Simulation summary

| crystal | case | functional | remark | distance from B to O (the nearest O among the neighbors of B and of its starting site) [Å] | distance from B to O (the 2nd to 3rd nearest O among the neighbors of B and of its starting site) [Å] | distance from B to Zn (the nearest Zn among the neighbors of B and of its starting site) [Å] | distance from B to Zn (the 2nd nearest Zn among the neighbors of B and of its starting site) [Å] | distance from B to Zn (the 3rd to 4th nearest Zn among the neighbors of B and of its starting site) [Å] | distance from B to Zn (the 5th nearest Zn among the neighbors of B and of its starting site) [Å] |
|---|---|---|---|---|---|---|---|---|---|
| zincite (zinc(II) oxide) | B_O defect, charge state +3, B relaxed off-center, resembling an interstitial–vacancy pair | HSE06 hybrid DFT | from a small supercell, whose images affect the defect strongly | 1.39 | 1.41 | 2.34 | 2.73 | 2.81 | 4.52 |